Computed values

Al–La–Y–O glass (26.4 at.% Al, 8.8 at.% La, 4.8 at.% Y and 60 at.% O) was studied in r²SCAN+rVV10 (remark: a learned potential made the glass), where its harmonic specific heat at 100 K equals 0.201 kJ/(kg K), its harmonic specific heat at 150 K equals 0.311 kJ/(kg K), its harmonic specific heat at 200 K equals 0.402 kJ/(kg K), its harmonic specific heat at 250 K equals 0.474 kJ/(kg K), its harmonic specific heat at 300 K equals 0.529 kJ/(kg K) and its harmonic specific heat at 400 K equals 0.603 kJ/(kg K). C replacing Sc (C_Sc) in Sc2O3 glass (site-to-site average) was studied in HSE06 (remark: this method failed its lab check; a learned potential made the glass), where its effective correlation energy U_eff at q = 0 equals -1.32 eV. AsSeS glass (atomic ratio As:Se:S = 44:27:29) was studied in r²SCAN with HSE06's shift (remark: a learned potential made the glass; this method failed a lab check: Tauc gap, between like materials), where its computed Tauc optical gap equals 1.695 eV. Within r²SCAN+rVV10, amorphous Ge28As26Sb15Se31 (remark: a learned potential made the glass) is found to have a dielectric constant (electronic part) of 15.0 and a static dielectric constant of 23.2. Within r²SCAN+rVV10, amorphous Al39Si35Ba26 oxide (remark: a learned potential made the glass; this method failed its lab check; its conductivities tend to be low) is found to have a diffuson thermal conductivity (Allen-Feldman) at 300 K of 0.693 W/m·K and a thermal diffusivity α at 300 K of 0.375 mm²/s. Within HSE06, F replacing O (F_O) in TiO2 glass (arithmetic mean over sites, Fermi level at EV, with respect to molecular F2 and molecular O2) (remark: this method failed its lab check; a learned potential made the glass) is found to have an E_form for charge state +1 of -4.08 eV and an E_form for charge state 0 of -0.49 eV. Si–B–Ti–O glass (20.7 at.% Si, 10.9 at.% B, 3.5 at.% Ti and 64.9 at.% O) was studied in r2SCAN (remark: a learned potential made the glass), where its static dielectric constant equals 4.018. Si–Zr–O–N glass (33 at.% Si, 2.5 at.% Zr, 51.6 at.% O and 12.9 at.% N) was studied in r²SCAN+rVV10 (remark: a learned potential made the glass; the cells have voids), where its material density equals 2.60 g/cm³.